Within r2SCAN+rVV10 on rescaled r2SCAN geometries, interstitial Cl in NiSi (Pnma) (Cl takes a site of Si and pushes that atom out, under 1 bar of Cl2, if no compound forms) (remark: not checked against measurements; the small cell strains the interstitial, raising its energy) is found to have a log10 of the chlorine solubility (atoms per host atom) at 100 °C of -66.6, a log10 of the chlorine solubility (atoms per host atom) at 400 °C of -38.9 and a log10 of the chlorine solubility (atoms per host atom) at 800 °C of -26.0.

solid Ga(C7H9N)Cl3 (C7H9N has SMILES Cc1cncc(C)c1) (molecular solid crystallizing in P-1, primitive cell containing 2 formula units) was studied in r2SCAN+rVV10//rev-vdW-DF2 (remark: the same calculation in rev-vdW-DF2 missed its lab check on differences between like compounds; melting and decomposition are ignored; a very soft mode may overstate the entropy and pressure), where its decadic logarithm of the saturation pressure p_sat in Pa at 25 °C equals -4.2, its decadic logarithm of the saturation pressure p_sat in Pa at 100 °C equals 0.0, its decadic logarithm of the saturation pressure p_sat in Pa at 150 °C equals 2.0, its decadic logarithm of the saturation pressure p_sat in Pa at 200 °C equals 3.5 and its temperature giving 1 Torr saturation vapor pressure over the solid equals 428 K.

Interstitial H next to interstitial N in monoclinic HfO2 (P21/c) (charge +2) was studied in DFT (r2SCAN), where its q_Bader(O) for one atom 1.6 Å from the defect center equals -0.89 e, its q_Bader(O) for one atom 1.7 Å from the defect center equals -0.89 e, its ⟨q_Bader⟩ over 2 O atoms at 2.2 Å from the defect centre equals -1.29 e, its q_Bader(Hf) for one atom 2.4 Å from the defect center equals 2.61 e, its q_Bader(Hf) for one atom 2.5 Å from the defect center equals 2.66 e and its q_Bader(O) for one atom 2.5 Å from the defect center equals -1.36 e.

The point defect Na(Zr) in monoclinic zirconia (#14) was studied in hybrid DFT (HSE06), where its highest thermodynamically stable charge state equals 1 e and its lowest stable charge state q equals -3 e.

gaseous Zr(SH)4 (name: tetrakis(sulfanyl)zirconium) was studied in binary-encounter-Bethe (BEB) theory on Hartree-Fock orbitals with an ωB97M-V threshold (remark: not checked against measurements; Hartree-Fock's electronic state may differ from DFT's), where its peak electron-impact TICS equals 19.4 Å² and its electron ionization (EI) cross-section peak energy equals 63 eV.

Within transition-state theory on rev-vdW-DF2//r2SCAN+rVV10 (no better than guessing on published processes), the initial uptake of Hf(NO3)4 after the inhibitor bis(dimethylamino)dimethylsilane (100 Pa; a layer with a one-molecule gap in each cell wherever it stays) on clean (110) surface of tungsten in comparison with amorphous SiO2 bearing 4.1 OH per square nanometer (gas-phase precursor at a pressure of 10 Pa) (remark: this method missed its lab check on sticking probabilities; first steps on ideal surfaces, not a film's selectivity; one patch of a glass that a learned potential made; the slab has a lower form; this approach missed its lab check on selectivity; uptake on SiO2 may be too high; uptake on W(110) may be too high) is found to have a log10[uptake rate on W(110) / uptake rate on SiO2] at 150 °C of 3.5 and a log10[uptake rate on W(110) / uptake rate on SiO2] at 250 °C of 3.9.

Within DFT (r2SCAN), the nearest metal to an H on metal at interstitial H (charge -1) in amorphous Ga-Zn oxide (Ga:Zn = 1:2) (remark: such values missed their lab check; a learned potential made the glass; some sites include a lasting rearrangement of the glass; most sites probably have a lower form) is found to have a mean absolute ⁶⁷Zn NQCC (C_Q) across 6 sites where that atom is Zn of 21.4 MHz, an unsigned ⁶⁷Zn QCC (C_Q), min. over 6 Zn sites of 16.8 MHz, a ⁶⁷Zn C_Q magnitude (max of 6 Zn sites) of 25.6 MHz and a site-to-site variation in the absolute ⁶⁷Zn quadrupole coupling constant C_Q (1σ, 6 zinc sites) of 3.9 MHz.

Within DD-PBE0 on HSE06 geometries, interstitial F next to interstitial F in α-quartz SiO2 (P3221) (charge -1, spin 1/2, about C1 symmetry) (remark: this charge is never the stable one; HSE06, which gave the structure, may spread the hole too far) is found to have a sum of F atomic spin populations of 0.00 electrons, a sum of O atomic spin populations of 1.01 electrons and a sum of Si atomic spin populations of -0.01 electrons.